Calculated properties

Formula	System	Method	Remark	Passivation reaction energy (negative if exothermic) exchanging atoms with orthorhombic S8 (Fermi level at mid-gap of Si) [eV]	Passivation reaction energy (negative if exothermic) from H2S, releasing H2 (Fermi level at mid-gap of Si) [eV]
silicon dangling bond back-bonded to three O atoms with an S atom added, near the interface of SiO₂ on silicon(110)	4.3 Å from interface 2 on the amorphous SiO₂ side	HISS	one site in one model; the site was built around H, so may be tight; a lower structure may be missing; not checked against measurements	-0.48	0.02